formula, space group, case, functional, remark, result
SnGeTe4, Cmc21, -, r2SCAN, -, density of states within about 0.4 eV of the Fermi energy 0.378 states/eV per atom
MgCdC12, P6/mmm, at 20 GPa, PBEsol, -, density of states within about 0.4 eV of the Fermi energy 0.175 states/eV per atom
Fe5CoSe6, P-3m1, -, PBE, -, density of states within about 0.4 eV of the Fermi energy 1.097 states/eV per atom; spin polarization ratio near the Fermi energy -43.32 %; largest local magnetic moment (spin contribution) 2.384 μB
TaAl12, Im-3, -, PBEsol, -, density of states within about 0.4 eV of the Fermi energy 0.466 states/eV per atom
HfZr3AlN3, P-6m2, -, LAK, -, density of states within about 0.4 eV of the Fermi energy 0.246 states/eV per atom
ZrTaNbN3, C2/c, -0.5% [001] uniaxial strain, LDA, -, density of states within about 0.4 eV of the Fermi energy 0.331 states/eV per atom; strain energy 0.255 meV per atom; stress along the uniaxial loading direction (positive for tension) -1.735 GPa
InAg7O4, C2/m, +1.5% isotropic strain within the (001) plane, PBE, "doubtful: the average over energy may be far from the value at the Fermi level itself, and can even change the other way", density of states within about 0.4 eV of the Fermi energy 0.089 states/eV per atom
TaMoN2, P-6, -, PBEsol, -, density of states within about 0.4 eV of the Fermi energy 0.458 states/eV per atom
PtInSn, P4/mmm, -, WC, -, density of states within about 0.4 eV of the Fermi energy 0.334 states/eV per atom
W3TiS4Te4, Pm, -, PBE+D3(BJ), -, density of states within about 0.4 eV of the Fermi energy 0.441 states/eV per atom
Li2MnV3O8, R-3m, at a pressure of 2 GPa, PBE, -, density of states within about 0.4 eV of the Fermi energy 0.542 states/eV per atom; spin polarization ratio near the Fermi energy 59.76 %; H − H(R3m) -5.42 meV per atom
Na2Hf3Cl8, R-3m, -, r2SCAN+rVV10, -, density of states within about 0.4 eV of the Fermi energy 0.325 states/eV per atom